Q: What does PBEsol give for TlAuP2 in R3m?
A: The density of states within about 0.2 eV of the Fermi energy is 0.605 states/eV per atom and the average v_F is 5.959 10⁵ m/s.

Q: What does PBEsol give for cubic Hf3AlC in Pm-3m (same cell size and shape as Ti3AlC)?
A: The density of states within about 0.2 eV of the Fermi energy is 0.331 states/eV per atom.